Pr<sub>4</sub>SnTe<sub>3</sub> (I4/mmm, #139) by r2SCAN, for the best-conducting or the mean polarisation (remark: above a zero of ε1 at 1.24 eV that is too damped to count) -> energy of the lowest-lying plasmon mode for the most conducting or the mean polarization 14.02 eV
Ho<sub>3</sub>Pt<sub>4</sub>Al<sub>7</sub> (C2/m, #12) by r2SCAN, for the best-conducting or the mean polarisation (remark: above a zero of ε1 at 3.71 eV that is too damped to count) -> energy of the lowest-lying plasmon mode for the most conducting or the mean polarization 16.28 eV
HgGe<sub>2</sub>Sb<sub>2</sub> (R-3m, #166) by r2SCAN+rVV10, for the best-conducting or the mean polarisation (remark: above a zero of ε1 at 1.34 eV that is too damped to count) -> energy of the lowest-lying plasmon mode for the most conducting or the mean polarization 14.30 eV
CaScBi (P4/nmm), wavelength: 633, thickness: 10 by r2SCAN, for the best-conducting or the mean polarisation (remark: above a zero of ε1 at 0.51 eV that is too damped to count) -> energy of the lowest-lying plasmon mode for the most conducting or the mean polarization 12.71 eV
Ta<sub>6</sub>Nb<sub>3</sub>Te<sub>2</sub>S<sub>3</sub> (P2<sub>1</sub>/m, #11) by r2SCAN+rVV10, for the best-conducting or the mean polarisation (remark: above a zero of ε1 at 0.68 eV that is too damped to count) -> energy of the lowest-lying plasmon mode for the most conducting or the mean polarization 21.42 eV
TbTe (Fm-3m) by r2SCAN, for the best-conducting or the mean polarisation (remark: above a zero of ε1 at 2.35 eV that is too damped to count) -> energy of the lowest-lying plasmon mode for the most conducting or the mean polarization 13.82 eV
Mg13Ir3 (R-3c) by r2SCAN, for the best-conducting or the mean polarisation -> energy of the lowest-lying plasmon mode for the most conducting or the mean polarization 13.02 eV
Tb<sub>4</sub>GeTe<sub>3</sub> (Cmmm, #65) by r2SCAN, for the best-conducting or the mean polarisation (remark: above a zero of ε1 at 1.32 eV that is too damped to count) -> energy of the lowest-lying plasmon mode for the most conducting or the mean polarization 16.03 eV
La2PSe (R-3m) by r2SCAN, for the best-conducting or the mean polarisation -> energy of the lowest-lying plasmon mode for the most conducting or the mean polarization 1.52 eV
ScNi (Pm-3m, #221) by r2SCAN, for the best-conducting or the mean polarisation (remark: above a zero of ε1 at 2.03 eV that is too damped to count) -> energy of the lowest-lying plasmon mode for the most conducting or the mean polarization 13.35 eV
Sc<sub>2</sub>TiCo<sub>5</sub>B<sub>2</sub> (P4/mbm, #127) by r2SCAN+rVV10, for the best-conducting or the mean polarisation (remark: above a zero of ε1 at 1.06 eV that is too damped to count) -> energy of the lowest-lying plasmon mode for the most conducting or the mean polarization 15.53 eV
Ti<sub>2</sub>Cu (I4/mmm, #139) by r2SCAN, for the best-conducting or the mean polarisation (remark: above a zero of ε1 at 0.47 eV that is too damped to count) -> energy of the lowest-lying plasmon mode for the most conducting or the mean polarization 15.49 eV
V<sub>6</sub>SiC<sub>3</sub> (P2<sub>1</sub>/m, #11) by r2SCAN, for the best-conducting or the mean polarisation (remark: above a zero of ε1 at 1.11 eV that is too damped to count) -> energy of the lowest-lying plasmon mode for the most conducting or the mean polarization 22.44 eV
LaMg<sub>2</sub>Bi<sub>2</sub> (P-3m1, #164) by r2SCAN, for the best-conducting or the mean polarisation (remark: above a zero of ε1 at 1.07 eV that is too damped to count) -> energy of the lowest-lying plasmon mode for the most conducting or the mean polarization 11.80 eV
BaCu (P6<sub>3</sub>/mmc, #194), wavelength: 633, thickness: 10 by r2SCAN+rVV10, for the best-conducting or the mean polarisation -> energy of the lowest-lying plasmon mode for the most conducting or the mean polarization 6.79 eV
La4ON2 (R-3m) by r2SCAN, for the best-conducting or the mean polarisation (remark: above a zero of ε1 at 2.30 eV that is too damped to count) -> energy of the lowest-lying plasmon mode for the most conducting or the mean polarization 12.28 eV
sudburyite (PdSb) (P63/mmc) by r2SCAN, for the best-conducting or the mean polarisation -> energy of the lowest-lying plasmon mode for the most conducting or the mean polarization 14.95 eV
Sc<sub>3</sub>P<sub>2</sub> (Pnma, #62) by r2SCAN+rVV10, for the best-conducting or the mean polarisation (remark: above a zero of ε1 at 0.50 eV that is too damped to count) -> energy of the lowest-lying plasmon mode for the most conducting or the mean polarization 17.06 eV
Y<sub>4</sub>AuGa<sub>12</sub> (Im-3m, #229) by r2SCAN, for the best-conducting or the mean polarisation -> energy of the lowest-lying plasmon mode for the most conducting or the mean polarization 14.13 eV
HfZrN (Pmn2<sub>1</sub>, #31) by r2SCAN, for the best-conducting or the mean polarisation (remark: above a zero of ε1 at 1.92 eV that is too damped to count) -> energy of the lowest-lying plasmon mode for the most conducting or the mean polarization 17.36 eV
Zr6FeTe2 (P-62m) by r2SCAN, for the best-conducting or the mean polarisation (remark: above a zero of ε1 at 0.90 eV that is too damped to count) -> energy of the lowest-lying plasmon mode for the most conducting or the mean polarization 17.77 eV
TiSCl (Pmmn, #59) by r2SCAN+D4, for the best-conducting or the mean polarisation (remark: above a zero of ε1 at 1.04 eV that is too damped to count) -> energy of the lowest-lying plasmon mode for the most conducting or the mean polarization 7.55 eV
Y<sub>3</sub>Al (P6<sub>3</sub>/mmc, #194) by r2SCAN, for the best-conducting or the mean polarisation (remark: above a zero of ε1 at 0.83 eV that is too damped to count) -> energy of the lowest-lying plasmon mode for the most conducting or the mean polarization 12.57 eV
TaMo2Be2 (P4/mbm), wavelength: 633, thickness: 10 by r2SCAN, for the best-conducting or the mean polarisation (remark: above a zero of ε1 at 1.44 eV that is too damped to count) -> energy of the lowest-lying plasmon mode for the most conducting or the mean polarization 22.04 eV
Zr<sub>3</sub>C<sub>2</sub> (R-3m, #166) by r2SCAN+rVV10, for the best-conducting or the mean polarisation (remark: above a zero of ε1 at 0.37 eV that is too damped to count) -> energy of the lowest-lying plasmon mode for the most conducting or the mean polarization 16.88 eV
In<sub>2</sub>Sb<sub>2</sub>Se<sub>5</sub> (P-3m1, #164) by r2SCAN+rVV10, for the best-conducting or the mean polarisation (remark: above a zero of ε1 at 0.22 eV that is too damped to count) -> energy of the lowest-lying plasmon mode for the most conducting or the mean polarization 15.49 eV
Y5S6 (C2/m) by r2SCAN+rVV10, for the best-conducting or the mean polarisation -> energy of the lowest-lying plasmon mode for the most conducting or the mean polarization 2.19 eV
TiCuIn (Cmcm, #63) by r2SCAN, for the best-conducting or the mean polarisation (remark: above a zero of ε1 at 1.09 eV that is too damped to count) -> energy of the lowest-lying plasmon mode for the most conducting or the mean polarization 13.51 eV
PrTc4Si2 (Cmmm) by r2SCAN, for the best-conducting or the mean polarisation (remark: above a zero of ε1 at 1.05 eV that is too damped to count) -> energy of the lowest-lying plasmon mode for the most conducting or the mean polarization 16.75 eV
NbNi<sub>4</sub> (I4/m, #87) by r2SCAN, for the best-conducting or the mean polarisation (remark: above a zero of ε1 at 1.21 eV that is too damped to count) -> energy of the lowest-lying plasmon mode for the most conducting or the mean polarization 14.06 eV
Sc<sub>4</sub>Ir<sub>3</sub> (R-3m, #166) by r2SCAN+D4, for the best-conducting or the mean polarisation (remark: above a zero of ε1 at 0.77 eV that is too damped to count) -> energy of the lowest-lying plasmon mode for the most conducting or the mean polarization 12.10 eV
Tb3Co2Ge7 (Cmmm) by r2SCAN, for the best-conducting or the mean polarisation (remark: above a zero of ε1 at 1.42 eV that is too damped to count) -> energy of the lowest-lying plasmon mode for the most conducting or the mean polarization 16.57 eV